formula	method	remark	activation enthalpy at 298 K (from separated reactants, singlet path) [kJ/mol]
Nb(N(CH$_{3}$)$_{2}$)5 + Si$_{2}$H$_{6}$ → Nb(N(CH$_{3}$)$_{2}$)4(SiH$_{3}$) + SiH$_{3}$N(CH$_{3}$)$_{2}$ (silylation, gas phase)	PBE0-D3(BJ)//ωB97X-D3(BJ)	not checked against measurements	101.1
gas-phase ligand exchange Ga(CH3)3 + Si(CH3)3(N(CH3)2) → Ga(N(CH3)2)(CH3)2 + Si(CH3)4	ωB97M-V//ωB97X-D3(BJ)	not checked against measurements	103.9